DFT (PBEsol) run on N_O at the (101) twin boundary in monoclinic HfO2, charge -1, one solute atom per 0.82 nm² (remark: not checked against measurements; no finite-size charge correction) finished: minimum segregation energy over all sites, relative to a substitutional site in bulk HfO2 (negative if bound) = -0.17 eV
r2SCAN+rVV10 run on α-quartz SiO2(0001) at a coverage of 9.7 F nm⁻², etch step (*O)2SiF2 + HF(g) + NH3(g) → (*O)SiF3 + *OH + NH3(g) (HF breaking the Si-O back bond, with NH3 as the proton's relay), 1.44 nm² cell (remark: this method missed its lab check on barriers; a barrierless path may exist; a better way to the gas may need less; a higher saddle may lie on the way; the saddle covers only a later part of the step) finished: overall barrier height (greatest energy of any state above any preceding one, desorption steps included) = 0.93 eV